{"compound": "TiAu₂", "space_group": "I4/mmm", "method": "DFT (r2SCAN)", "electric field gradient (EFG) Vzz at gold nuclei [×10²¹ V/m²]": -10.3, "η of the EFG at Au": 0.00}
{"compound": "ScPtCuAu", "space_group": "I-4m2", "method": "DFT (r2SCAN)", "electric field gradient (EFG) Vzz at platinum nuclei [×10²¹ V/m²]": 2.69, "η of the EFG at Pt": 0.00}
{"compound": "NaPb₂LaS₄", "space_group": "I4/mmm", "method": "r2SCAN+rVV10", "root mean square atomic displacement (Na, ∥ c, 298 K) [Å]": 0.163, "rms vibrational amplitude of sodium in a direction perpendicular to c at 298 K [Å]": 0.132, "root mean square atomic displacement (Pb, ∥ c, 298 K) [Å]": 0.115, "rms vibrational amplitude of lead in a direction perpendicular to c at 298 K [Å]": 0.106, "root mean square atomic displacement (La, ∥ c, 298 K) [Å]": 0.095, "rms vibrational amplitude of lanthanum in a direction perpendicular to c at 298 K [Å]": 0.093}
{"compound": "Ba₅V₅O₁₄", "space_group": "C2/m", "method": "r2SCAN+U shifted to the HSE06 gap", "589 nm refractive index for polarization 10° off the c-axis": 0.49, "refractive index at 589 nm nearly normal to the bc plane": 1.27, "refractive index n along [010] at λ = 589 nm": 1.15}
{"compound": "TlV4O10", "space_group": "P-1", "method": "r2SCAN+U", "saturation magnetic polarisation Js [T]": 0.057}
{"compound": "La₂PtCuAu", "space_group": "P2₁/m", "method": "DFT (r2SCAN)", "electric field gradient (EFG) Vzz at platinum nuclei [×10²¹ V/m²]": 30.8, "η of the EFG at Pt": 0.80}
{"compound": "CsKBiF₆", "space_group": "P3̄1c", "method": "hybrid DFT (HSE06)", "calculated direct band gap [eV]": 1.60, "calculated band gap in the presence of spin-orbit coupling [eV]": 1.58}
{"compound": "VNi4Pt", "space_group": "P21/m", "method": "r2SCAN+SOC", "magnetocrystalline anisotropy K [MJ/m³]": 1.68, "magnetic anisotropy energy (MAE) [meV per magnetic atom]": 0.37, "anisotropy field Ba [T]": 18, "magnetic hardness parameter κ": 6.34, "BH_max limit [kJ/m³]": 10}
{"compound": "RhAu₂Zn₅", "space_group": "I4/mmm", "method": "DFT (r2SCAN)", "electric field gradient (EFG) Vzz at gold nuclei [×10²¹ V/m²]": 8.29, "η of the EFG at Au": 0.00, "magnitude of CQ(Au) [MHz]": 110, "Au NQR frequency ν_NQR (highest line) [MHz]": 54.8}
{"compound": "AgAuIn₄", "space_group": "P4/mmm", "system": "197Au Mössbauer spectrum", "method": "DFT (r2SCAN)", "ΔEQ(Au) [mm/s]": 0.19, "electric field gradient (EFG) Vzz at gold nuclei [×10²¹ V/m²]": 1.82, "η of the EFG at Au": 0.00}
{"compound": "NiAuSn", "space_group": "Pnma", "system": "197Au Mössbauer spectrum", "method": "DFT (r2SCAN)", "ΔEQ(Au) [mm/s]": -2.91, "electric field gradient (EFG) Vzz at gold nuclei [×10²¹ V/m²]": -25.1, "η of the EFG at Au": 0.76}
{"compound": "Ir₀.₂₅Ge₀.₇₅O₂", "space_group": "P4₂/mnm", "system": "random alloy", "method": "hybrid DFT (HSE06)", "calculated E_gap [eV]": 1.34}
{"compound": "Sc2Zr8O19", "space_group": "P-4m2", "system": "holes", "method": "HSE06+SOC", "remark": "The holes are so heavy that they may hop rather than move in bands, which the calculation assumes", "thermoelectric power at 300 K and a carrier density of 1e+18 cm⁻³ [μV K⁻¹]": 669, "thermoelectric power at 300 K and a carrier density of 1e+19 cm⁻³ [μV K⁻¹]": 471, "thermoelectric power at 300 K and a carrier density of 1e+20 cm⁻³ [μV K⁻¹]": 274, "thermoelectric power at 300 K and a carrier density of 1e+21 cm⁻³ [μV K⁻¹]": 97}
{"compound": "film of In(101) on MgF₂(100)", "method": "r2SCAN+rVV10", "interfacial separation [Å]": 2.88}
{"compound": "Pb₂TmSbO₆", "space_group": "C2/m", "method": "hybrid DFT (HSE06)", "remark": "4f levels left out", "calculated band gap in the presence of spin-orbit coupling [eV]": 3.10, "calculated min. direct gap (incl. SOC) [eV]": 3.22}
{"compound": "MnAu₄Al₂", "space_group": "I4/mmm", "method": "r2SCAN+SOC", "Mn orbital moment for magnetization along the c axis [μ_B]": -0.005, "m_orb(Mn) for M ∥ [110] [μ_B]": -0.010}
{"compound": "ordered Sn₀.₁₂₅Ge₀.₈₇₅Te", "space_group": "R3m", "system": "substitutional arsenic impurity at the germanium site, 9b site (0.17, 0.83, 0.33), under growth conditions most favorable to the defect", "method": "r2SCAN+rVV10 with HSE06 band edges", "formation energy (EF = Eg/2) [eV]": 0.78}
{"compound": "marcasite-type FeSe₂", "space_group": "Pnnm", "system": "substitutional bromine impurity at the selenium site", "method": "hybrid DFT (HSE06)", "(0/+) donor level above the valence band [eV]": 0.68, "(0/+) donor level below the conduction band [eV]": 0.92, "(-/0) acceptor level above the valence band [eV]": 1.53, "(-/0) acceptor level below the conduction band [eV]": 0.06}
{"compound": "ordered Mg₀.₅Cd₀.₅O", "space_group": "Cm", "system": "substitutional iron impurity at the magnesium site, 2a position (0.26, 0, 0.76), optimal growth conditions for forming this defect", "method": "r2SCAN with HSE06 band edges", "remark": "further charges may be stable; Its formation energy is below zero at every Fermi level, so either the crystal takes up this defect in bulk, or a competing phase that would limit it isn't listed", "formation energy (EF = Eg/2) [eV]": -1.51}
{"compound": "Pt₃Au₂In₈", "space_group": "Cmmm", "method": "DFT (r2SCAN)", "electric field gradient (EFG) Vzz at gold nuclei [×10²¹ V/m²]": 6.96, "η of the EFG at Au": 0.09, "magnitude of CQ(Au) [MHz]": 92.1, "Au NQR frequency ν_NQR (highest line) [MHz]": 46.1}
{"compound": "non-crystalline Si₄₀N₄₀O₂₀", "system": "substitutional palladium impurity at the silicon site", "method": "hybrid DFT (HSE06)", "remark": "this method missed its lab check in oxides; a learned potential made the glass; only 3 of 6 sites gave a value", "standard deviation over sites of the vertical charge transition level above the VBM, charge 0 to +1 [eV]": 0.30}
{"compound": "Ir2AuZn4", "space_group": "Cmmm", "system": "193Ir Mössbauer spectrum", "method": "DFT (r2SCAN)", "ΔEQ(Ir) [mm/s]": -2.66, "electric field gradient (EFG) Vzz at iridium nuclei [×10²¹ V/m²]": -17.3, "η of the EFG at Ir": 0.06}
{"compound": "MnNiAs₂", "space_group": "Pmn2₁", "method": "DFT (r2SCAN)", "second-order elastic constant C13 [GPa]": 28.3, "second-order elastic constant C33 [GPa]": 102}
{"compound": "FeCo₆", "space_group": "C2/m", "method": "r2SCAN+SOC", "orbital magnetic moment of iron with spins along the b axis [μ_B]": 0.051, "m_orb(Fe) for M ∥ [3 0 2̄] [μ_B]": 0.051}